| Compound | Case | Functional | Remark | Smallest bond length between Ni of the adsorbate and Si of the surface [Å] | d_min(Ni_ads-Ni_surf) [Å] |
|---|---|---|---|---|---|
| atomic Ni adsorbed on Ni/Si-terminated NiSi(111) precovered with 10.4 O per nm² | lateral cell area: 1.16 nm² | rev-vdW-DF2 | the surface itself rearranges; the layer rearranges into a lower form than its reference; an adsorbed atom has sunk below the surface; the layer has a lower arrangement that the search missed; the search may have missed a lower arrangement of the layer; may include a further rebuilding of the surface | 2.19 | 2.41 |